When C2H2* → CHC* + H* on Al-precovered Al/Ni-terminated NiAl(110) (12.8 Al/nm²) (slab cell with a surface area of 0.94 nm²) is calculated with harmonic transition-state theory on r2SCAN+rVV10//rev-vdW-DF2 (remark: the same calculation in rev-vdW-DF2 missed its lab check on clean surfaces' barriers; the barrier may be too high, as the path starts above the reactants' lowest state), the log10 of the forward rate coefficient in s⁻¹ at 200 °C is -2.7, the log10 of the forward rate coefficient in s⁻¹ at 300 °C is 0.1, the log10 of the forward rate coefficient in s⁻¹ at 400 °C is 2.1 and the log10 of the reaction probability per incident gas molecule at 300 °C is 0.0.
When the reaction RhCl(CO)2(a) → Rh(CO)2(a) + Cl(a) on RhSi(011) in the MnP structure with Si termination (axes b < a < c) is calculated with harmonic transition-state theory on optB88-vdW//rev-vdW-DF2 (remark: the same calculation in rev-vdW-DF2 missed its lab check on barriers; it probably has a faster way to split), the log10 of the forward rate coefficient in s⁻¹ at 200 °C is 12.0, the log10 of the forward rate coefficient in s⁻¹ at 300 °C is 12.2, the log10 of the forward rate coefficient in s⁻¹ at 400 °C is 12.3, the 300 °C reverse rate constant per site at unit coverages, log10(k/s⁻¹) is 5.0 and the log10 of the reaction probability per incident gas molecule at 300 °C is 0.0.
We ran harmonic transition-state theory on optB88-vdW//rev-vdW-DF2 on the reaction Mo(CH2CHCCH2)* → Mo* + CH2CHCCH2* on Mo(110) (remark: the same calculation in rev-vdW-DF2 missed its lab check on barriers; a bond is so stretched that an adsorbate may be little more than its pieces) and found that its log10 of the forward rate coefficient in s⁻¹ at 200 °C is 9.9, its log10 of the forward rate coefficient in s⁻¹ at 300 °C is 10.3 and its log10 of the forward rate coefficient in s⁻¹ at 400 °C is 10.6.
When the reaction Pt(MeCp)(CH3)3* + H* → Pt(CH3)3* + MeCpH* on Si-terminated PtSi(011) (axes b < a < c) (MeCpH: 1-methylcyclopentadiene) is calculated with harmonic transition-state theory on optB88-vdW//rev-vdW-DF2 (remark: the same calculation in rev-vdW-DF2 missed its lab check on barriers; the saddle is only one stage's, and another may be higher; a much lower path may exist; DFT didn't follow the whole path), the log10 of the forward reaction rate per site in s⁻¹ at unit coverages and 200 °C is -4.0, the log10 of the forward reaction rate per site in s⁻¹ at unit coverages and 300 °C is -1.3, the log10 of the forward reaction rate per site in s⁻¹ at unit coverages and 400 °C is 0.6 and the 300 °C reverse rate constant per site at unit coverages, log10(k/s⁻¹) is -17.8.
When SiFI_ads → SiI_ads + F_ads on silicon-terminated TaSi2(10-12) is calculated with harmonic transition-state theory on rev-vdW-DF2 (remark: this method missed its lab check on barriers; the surface itself rearranges), the log10 of the forward rate coefficient in s⁻¹ at 200 °C is 9.2, the log10 of the forward rate coefficient in s⁻¹ at 300 °C is 9.7, the log10 of the forward rate coefficient in s⁻¹ at 400 °C is 10.1 and the 300 °C reverse rate constant per site at unit coverages, log10(k/s⁻¹) is 6.8.
We ran harmonic transition-state theory on rev-vdW-DF2 on the reaction Al(dmap)I* → Al(dmap)* + I* on Al-terminated θ-CuAl2(001) (dmap: 1-dimethylamino-2-propoxide) (remark: this method missed its lab check on barriers) and found that its log10 of the forward rate coefficient in s⁻¹ at 200 °C is 9.4, its log10 of the forward rate coefficient in s⁻¹ at 300 °C is 9.9 and its log10 of the forward rate coefficient in s⁻¹ at 400 °C is 10.3.
We ran harmonic transition-state theory on rev-vdW-DF2 on C2H2_ads → CHC_ads + H_ads on aluminum-terminated Al3Ti(110) (remark: this method missed its lab check on barriers) and found that its log10 of the forward rate coefficient in s⁻¹ at 200 °C is 4.1, its log10 of the forward rate coefficient in s⁻¹ at 300 °C is 5.8, its log10 of the forward rate coefficient in s⁻¹ at 400 °C is 7.0, its 300 °C reverse rate constant per site at unit coverages, log10(k/s⁻¹) is 9.6 and its log10 of the reaction probability per incident gas molecule at 300 °C is 0.0.
We ran harmonic transition-state theory on r2SCAN+rVV10//rev-vdW-DF2 on the reaction SiCl3N(CH3)2* → SiCl2N(CH3)2* + Cl* on Si-terminated ZrSi2(021) (axes c < a < b) (remark: the same calculation in rev-vdW-DF2 missed its lab check on barriers) and found that its log10 of the forward rate coefficient in s⁻¹ at 200 °C is 7.1, its log10 of the forward rate coefficient in s⁻¹ at 300 °C is 8.0, its log10 of the forward rate coefficient in s⁻¹ at 400 °C is 8.7, its 300 °C reverse rate constant per site at unit coverages, log10(k/s⁻¹) is -5.3 and its log10 of the reaction probability per incident gas molecule at 300 °C is -3.9.
We ran harmonic transition-state theory on RPBE//rev-vdW-DF2 on the elementary step AlF2I* → AlFI* + F* at the Al/Co-terminated (110) surface of CoAl (remark: a pose with a barely broken bond is lower) and found that its log10 of the forward rate coefficient in s⁻¹ at 200 °C is 6.2, its log10 of the forward rate coefficient in s⁻¹ at 300 °C is 7.4 and its log10 of the forward rate coefficient in s⁻¹ at 400 °C is 8.2.
We ran harmonic transition-state theory on r2SCAN+rVV10//rev-vdW-DF2 on conversion of surface-bound cyclo[C(CHCH3)CHCHCHCH] to cyclo[C(CHCH2)CHCHCHCH] by O adatoms, with OH* as co-product, on Ir(111) (remark: the same calculation in rev-vdW-DF2 missed its lab check on barriers; a lower path, on which other bonds change too, may exist) and found that its log10 of the forward reaction rate per site in s⁻¹ at unit coverages and 200 °C is -3.6, its log10 of the forward reaction rate per site in s⁻¹ at unit coverages and 300 °C is -0.6, its log10 of the forward reaction rate per site in s⁻¹ at unit coverages and 400 °C is 1.5 and its 300 °C reverse rate constant per site at unit coverages, log10(k/s⁻¹) is 0.7.
When the reaction Hacac* → acac* + H* on Cu(111) (Hacac: acetylacetone (enol), acac: acetylacetonate) is calculated with harmonic transition-state theory on optB88-vdW//rev-vdW-DF2 (remark: the same calculation in rev-vdW-DF2 missed its lab check on barriers), the log10 of the forward rate coefficient in s⁻¹ at 200 °C is 2.9, the log10 of the forward rate coefficient in s⁻¹ at 300 °C is 4.6, the log10 of the forward rate coefficient in s⁻¹ at 400 °C is 5.8, the 300 °C reverse rate constant per site at unit coverages, log10(k/s⁻¹) is 5.3 and the log10 of the reaction probability per incident gas molecule at 300 °C is -5.8.
We ran harmonic transition-state theory on RPBE//rev-vdW-DF2 on the reaction SiH(CH3)3* → Si(CH3)3* + H* on Ru(0001) (remark: it probably has a faster way to split; the saddle is mainly another motion than the bond's breaking; the reactant is unbound in this method, so this means little) and found that its log10 of the forward rate coefficient in s⁻¹ at 200 °C is 12.9, its log10 of the forward rate coefficient in s⁻¹ at 300 °C is 12.9 and its log10 of the forward rate coefficient in s⁻¹ at 400 °C is 12.9.